Simulation summary

Q: What does GW (G0W0 from PBE) give for NaBiSeTe [R3m, No. 160]?
A: The calculated band gap is 1.74 eV.

Q: What does MACE-MPA-0 (machine-learned potential) give for Pb7S2Se5 [R-3m, No. 166] (remark: without LO-TO splitting)?
A: The ω_max(Γ) is 240 cm⁻¹.